formula; space group; theory; remark; result
B1 Se3 Tl3; P2₁/m; r2SCAN+rVV10; -; K0 22 GPa
L12 FePd₃; -; r2SCAN; -; "iron 3d density of states at the Fermi energy per eV per iron atom 0.33; palladium 4d density of states at the Fermi energy per eV per palladium atom 0.39"
Cl8 Mn1 Na2 Np1; P2/m; r2SCAN+U+rVV10; -; "electron effective mass along [010] 12 mₑ; conduction-band effective mass along the [101] axis 23 mₑ"
Ba1 Li1 S3 Sm1; Pnma; r2SCAN; 4f levels left out; computed energy gap 2.21 eV